Compound; Space group; Case; Method; Remark; Result
rhombohedral ordered SnS1.75Se0.25; R3m; Ga substitutional on Sn (Ga_{Sn}) (next to 6 S), 1 in every 8 substituted; GGA-PBEsol; doubtful; computed widest band gap in the vicinity of the Fermi level 0.803 eV
tetragonal Cu2InAlSe4 (copper indium aluminum selenide); I-4; neutral In vacancy defect (v_{In}), 32-atom simulation cell; GGA-PBE; -; "computed widest band gap in the vicinity of the Fermi level 0.401 eV; computed energy gap between occupied and unoccupied states 0.000 eV"
GeSiO4; Cmmm; Sb substituting for Si, 25% Sb; AM05; -; "computed widest band gap in the vicinity of the Fermi level 1.204 eV; computed energy gap between occupied and unoccupied states 0.000 eV"
monoclinic NaLiAl2O4 (sodium lithium aluminum oxide); Pc; Zn substitutional on Li (Zn_{Li}), 1 in every 4 substituted; rSCAN; -; "computed widest band gap in the vicinity of the Fermi level 3.446 eV; computed energy gap between occupied and unoccupied states 0.000 eV"